| Formula | Space group | Method | Root-mean-square displacement of Y along one axis at 298 K [Å] | Root-mean-square displacement of Te along one axis at 298 K [Å] | Root-mean-square displacement of Se along one axis at 298 K [Å] | Root-mean-square displacement of S along one axis at 298 K [Å] |
|---|---|---|---|---|---|---|
| Y4Te2SeS4 | C2/m, No. 12 | r2SCAN+rVV10 | 0.088 | 0.104 | 0.140 | 0.089 |